Computed values

crystal & space group & case & functional & result \\
\hline
Pd$_{2}$Cu$_{12}$AgAu$_{9}$ (0 0 1) surface & P4mm & slab: large & BEEF-vdW, on RPBE's structures & O adsorption energy (BEEF-vdW) 2.47 eV; ΔE_OOH* (BEEF-vdW) 3.98 eV; ΔE_O* − ΔE_OOH* (BEEF-vdW) -1.51 eV \\
FeIr$_{3}$ (0001) surface & P6$_{3}$/mmc & slab: large & BEEF-vdW, on RPBE's structures & O adsorption energy (BEEF-vdW) 0.30 eV \\
Fe10Pd17Al3 & Cmmm & (001) surface & BEEF-vdW, on RPBE's structures & O adsorption energy (BEEF-vdW) -1.33 eV \\
Sc$_{6}$SiS$_{5}$ (1 3 1) surface & C2/m & - & BEEF-vdW, on RPBE's structures & O adsorption energy (BEEF-vdW) -1.36 eV \\